Computed values

r2SCAN meta-GGA run on magnesium oxide (MgO) (Fm-3m, #225), fully relaxed (111)[1-10] shear deformation (remark: past the first instability in r2SCAN) finished: stiffness of the softest long-wavelength acoustic wave (at 17.5% shear strain) = 36.0 GPa, stiffness of the softest long-wavelength acoustic wave (at 21% shear strain) = 19.1 GPa, stiffness of the softest long-wavelength acoustic wave (at 24.5% shear strain) = 3.0 GPa
r2SCAN+rVV10 run on Mo(NtBu)2(NMe2)2 adsorbed on amorphous SiO2 with 4.1 OH per nm², 0.34 intact molecules per nm² (remark: one small patch, and a learned potential made the glass; the surface is metastable, as it has a lower form; at best metastable, as a reacted form is lower in r2SCAN+rVV10) finished: deformation energy of the surface = 0.19 eV, deformation energy of the adsorbate = 0.18 eV, interaction energy of the deformed adsorbate and surface = -1.73 eV, nonlocal dispersion term of the adsorption energy = -0.60 eV
CCSD(T)//PBE0-D3(BJ) run on the gas-phase reaction SeCl(OEt) → SeCl + OEt (remark: not checked against measurements) finished: bond dissociation enthalpy at 298 K = 235.0 kJ/mol
r2SCAN + T-matrix and Boltzmann transport run on 2H-AlN, Mn_Al center, defect conc. 1E20/cm3, q = -1, 5 unpaired e⁻, directional avg., excl. free-carrier scattering (remark: this method missed its lab check on dopants that give free carriers; the defect's scattering is probably a little low; leaves out scattering by the defect's spin or reorientation) finished: lattice thermal conductivity at 300 K (with only the defect's force-constant change) = 223 W/(m K)
HSE06 + transition-state theory with r2SCAN prefactors run on V_O in amorphous In-Ga-Zn-O (In:Ga:Zn = 4:2:3 at. ratio), 168-atom cell, configuration 4 (remark: a learned potential made the glass; not checked against measurements) finished: log10 of the defect's diffusivity in cm²/s (at 100 °C, Fermi level at the conduction band minimum, with trapping at charge 0) = -18.6, log10 of the defect's diffusivity in cm²/s (at 200 °C, Fermi level at the conduction band minimum, with trapping at charge 0) = -15.2, log10 of the defect's diffusivity in cm²/s (at 300 °C, Fermi level at the conduction band minimum, with trapping at charge 0) = -12.9, log10 of the defect's diffusivity in cm²/s (at 400 °C, Fermi level at the conduction band minimum, with trapping at charge 0) = -11.3
transition-state theory on HSE06-D3(BJ)//r2SCAN+rVV10 run on a-Si3N4 with an areal density of 4.3 per nm² for NH2 and 4.3 per nm² for NH, Mo(CO)6 adsorbed on a full inhibitor layer of pivalic acid (bound by tBuCOOH + NH2* → C5H9O2* + NH3; 3.4 per nm²), less one molecule per cell,, surface cell area 1.16 nm² (remark: not checked against measurements; one patch of a glass that a learned potential made; the slab has a lower form; with estimated vibrations) finished: Arrhenius activation energy of molecular desorption (250 °C) = 0.55 eV, log10 of the rate constant of molecular desorption in s⁻¹ (150 °C) = 9.9, log10 of the rate constant of molecular desorption in s⁻¹ (250 °C) = 11.2, log10 of the rate constant of molecular desorption in s⁻¹ (350 °C) = 12.0
r2SCAN+rVV10 run on wurtzite CdS, Al_Cd center finished: distance from the Al atom to its nearest neighbour, S (charge +1) = 2.28 Å, displacement of the Al atom from the lattice site (charge +1) = 0.02 Å
r2SCAN+rVV10 run on a free-standing (011) film of 8 cation layers cut from polar orthorhombic (Pca21) ZrO2, polar axis c, at +3% biaxial strain, with 1 × (OH⁻ added on the positive face and H⁺ added on the negative face) per 40 Å² cell (remark: not checked against measurements) finished: mean bond length in cation layer 7 (counted from the polarization's positive face) = 2.164 Å, mean bond length in cation layer 8 (counted from the polarization's positive face) = 2.102 Å
r2SCAN meta-GGA run on amorphous In-Ga-Zn oxide (In:Ga:Zn = 1:1:4), Zn atom (bonded to 4 O; to 5 O without the defect; 2.39 Å from the defect) at an O vacancy (charge +2; the missing O was bonded to 1 Ga and 3 Zn; nearest metals Zn at 2.2 Å, Zn at 2.4 Å, Ga at 2.4 Å, Zn at 2.6 Å and Ga at 3.1 Å) (remark: such values missed their lab check; a learned potential made the glass) finished: quadrupole coupling C_Q of ⁶⁷Zn = 34.2 MHz, field-gradient asymmetry η = 0.73
RPBE on r2SCAN+rVV10 geometries run on one V atom on free-standing monolayer h-BN with a four-atom hole (one B and its three neighbours) (remark: the same calculation in r2SCAN+rVV10 missed its lab check) finished: binding energy (at its deepest site, against the free atom, positive if bound) = 2.12 eV, energy relative to an adatom on the pristine sheet (at its deepest site) = -1.84 eV
HSE06 on r2SCAN geometries run on amorphous In-Ga-Zn oxide (In:Ga:Zn = 1:4:1), O atom (bonded to 3 Ga; 2.66 Å from the defect) at interstitial H (charge -1; as H on metal; nearest metals Ga at 1.6 Å, Ga at 2.2 Å, Ga at 3.2 Å, Ga at 3.3 Å and In at 3.4 Å) (remark: such values missed their lab check; a learned potential made the glass; usually not the lowest form at this charge; includes a lasting rearrangement of the glass) finished: quadrupole coupling C_Q of ¹⁷O = -4.62 MHz
CCSD(T)//ωB97X-D3(BJ) run on gas-phase dissociative ionization e⁻ + GeH2(vinyl) → GeH2 + C2H3⁺ + 2 e⁻ (remark: not checked against measurements) finished: thermochemical threshold energy at 0 K = 11.18 eV
DFT-LDA run on Zr-doped SrTiO3 perovskite (1 Zr replacing Ti per 4 f.u.), stress-free, space group P1, pseudocubic axes a ≤ b ≤ c (remark: not checked against measurements; omits the quantum motion that keeps real SrTiO3 non-polar; includes local shifts around the defects) finished: mean polar displacement of Ti along a = 0.014 Å, mean polar displacement of Ti along b = 0.024 Å, mean polar displacement of Ti along c = 0.078 Å
r2SCAN-D4//ωB97X-D3(BJ) run on gas-phase ion-pair formation e⁻ + InMe2(SiCl3) → InMe2⁺ + SiCl3⁻ + e⁻ (remark: not checked against measurements) finished: thermochemical threshold energy at 0 K = 5.77 eV
HSE06 on r2SCAN geometries run on one additional La atom in an amorphous SiO2 network carrying one OH group per six Si atoms, q = +2 e, Fermi level in mid-gap, arithmetic mean over the global-minimum sites of the cells (remark: not checked against measurements; the glass is a bond-switching model; charge or spin leaves the guest in some cells) finished: solution energy (against a free La atom) = -5.55 eV
ωB97M-V//ωB97X-D3(BJ) run on gaseous TiCl3(OtBu), name: (tert-butoxo)trichlorotitanium finished: Ti 3d share of the extra electron's orbital in the relaxed anion = 73 %, Cl 3p share of the extra electron's orbital in the relaxed anion = 15 %, share of the extra electron's orbital in the relaxed anion that lies outside the free atoms' occupied shells = 9 %, root-mean-square radius of the extra electron's orbital in the relaxed anion = 1.3 Å